compound	symmetry	case	theory	remark	result
alpha-As2Te3	C2/m, No. 12	Zr_{As}, on the 4i site with 6 Te neighbours at a mean 2.87 Å	DD-RSH-CAM	this charge state isn't settled	distance from the Zr atom to its nearest neighbour, Te (charge +1) 2.83 Å; displacement of the Zr atom from the lattice site (charge +1) 0.26 Å; distance from the Zr atom to its nearest neighbour, As (charge -3) 2.68 Å; displacement of the Zr atom from the lattice site (charge -3) 0.55 Å
near-interfacial C-site Si in the SiO2/4H-SiC(11-20) system	-	2.0 Å into the 4H-SiC from interface 2, at a site bonded to 4 Si	hybrid DFT (HSE06)	one site in one model; includes a wider rearrangement of the stack; not converged with the cell's size; its depth differs with its charge; this method missed its lab check	transition level above valence band of 4H-SiC (+2/0) 0.94 eV; transition level below conduction band of 4H-SiC (+2/0) 2.19 eV; transition level above valence band of amorphous SiO2 (+2/0) 3.06 eV; transition level below conduction band of amorphous SiO2 (+2/0) 4.42 eV